Calculated properties

PBEsol ΔSCF on r2SCAN+rVV10 geometries run on amorphous HfO2 bearing 6.7 OH groups per square nanometer, surface Hf atom (bonded to 6 O, and to N of the adsorbate; 2.9 Å below the adsorbate-free surface's top heavy atom) beside intact adsorbed Mo(NMe2)4, 0.84 nm⁻² coverage (remark: its lab check passed, but had no case like this; one small patch, and a learned potential made the glass; a lower magnetic state wasn't used; at best metastable, as a reacted form is lower; less sure, as electrons probably drifted into a level that the hole pulls down; less sure for a transition metal in a compound) finished: Hf 4f7/2 binding energy shift relative to the substrate peak = 0.23 eV